| Crystal | Symmetry | System | Functional | Result | experimental value |
|---|---|---|---|---|---|
| Co-Pd compound CoPd | - | film, in (100) orientation,, thickness ≈ 8 Å, indexed as {110} in the underlying cubic cell, Ir substituted for the outermost Pd | r2SCAN meta-GGA | calculated band gap 0.00 eV | - |
| orthorhombic SiC | No. 44 | - | DFT (PBEsol) | calculated band gap 0.27 eV | SiC (phase not stated): band gap 3.2 eV |
| monoclinic Sn2SiGe7C10 | No. 5 | - | MACE-MPA-0 (machine-learned potential) | longitudinal speed of sound in a polycrystal 7.341 km/s; transverse speed of sound in a polycrystal 4.134 km/s; elastic Debye temperature 584.6 K | - |
| monoclinic Cd3ZnS2Se2 (010) surface | No. 8 | 8.3 Å thick film | DFT (PBEsol) | ionization energy 5.97 eV | - |